Computed values

Q: What does r2SCAN meta-GGA give for an O atom (bonded to 2 In and 1 Ga; 3.21 Å from the defect) at an O vacancy holding one H (charge -1; as H on metal; the missing O was bonded to 2 In and 2 Zn; nearest metals In at 1.7 Å, Zn at 1.9 Å, Zn at 2.0 Å, Zn at 2.6 Å and Zn at 3.3 Å) in a-In–Ga–Zn–O with cation ratio In:Ga:Zn = 1:1:2 (remark: not checked against measurements; a learned potential made the glass; it may ionize in a larger cell; metals trap two of the electrons, and in HSE06 such forms are almost never as stable as charge +1; includes a lasting rearrangement of the glass; without the cell's charged background, about 0.2 eV higher per unit of positive charge; with the core hole its sign may differ)?
A: The initial-state O 1s core-level binding energy shift relative to the O average in the defect-free film is 0.15 eV and the initial-state O 1s core-level binding energy shift relative to the same atom in the defect-free structure is -0.03 eV.